Calculated properties

Formula; Space group; System; Theory; Result
Sc2InGaO6; R3; +2% biaxial strain in the (11-20) plane, other dimensions held; MACE-MPA-0 (machine-learned potential); "energy difference ΔE with respect to the unstrained lattice 10.28 meV per atom; mean in-plane stress σ_∥ (positive = tensile) 6.688 GPa"
tetragonal H; I4/mmm; +2.4% uniaxial deformation along [001]; PET-MAD-S 1.6+D3(BJ) (machine-learned potential); "energy difference ΔE with respect to the unstrained lattice 0.168 meV per atom; uniaxial tensile stress (negative in compression) 0.091 GPa"
tetragonal ordered Hf0.25Zr0.75O2; P-4m2; +1.5% biaxial strain parallel to (001); PBE; "energy difference ΔE with respect to the unstrained lattice 8.174 meV per atom; mean in-plane stress σ_∥ (positive = tensile) 7.648 GPa"
tetragonal PbTiO3; P4mm; +2% biaxial strain in the (110) plane; MACE-MPA-0 (machine-learned potential); "energy difference ΔE with respect to the unstrained lattice 5.879 meV per atom; mean in-plane stress σ_∥ (positive = tensile) 3.182 GPa"